Calculated properties

| crystal | case | functional | remark | result |
|---|---|---|---|---|
| clean Ru(0001) surface | surface Ru atom (bonded to 9 Ru, and to N of the adsorbate; 0.1 Å above the adsorbate-free surface's top heavy atom; one of 3 alike) beside intact adsorbed SiH(NMe2)3, coverage = 0.99/nm2 | PBEsol ΔSCF on r2SCAN+rVV10 geometries | its lab check passed, but had no case like this; at best metastable, as a reacted form is lower | core-level Ru 3d5/2 binding energy (from the Fermi level, calibrated to one measured line) 279.85 eV; core-level Ru 3d5/2 binding-energy shift (relative to the substrate's own line) -0.15 eV |
| bare RuAl(110) | surface Ru atom (bonded to 6 Al and 4 Ru, and to Cl of the adsorbate; 0.1 Å above the adsorbate-free surface's top heavy atom; one of 2 alike) beside reacted AlMe2Cl (split into C2H6Al (on Ru) and Cl (on Al and Ru)), coverage 1.00 per nm² | RPBE ΔSCF on r2SCAN+rVV10 geometries | its lab check passed, but had no case like this; its calibration, in a metal, may not carry over; other products may be lower | core-level Ru 3d5/2 binding energy (from the Fermi level, calibrated to one measured line) 278.65 eV |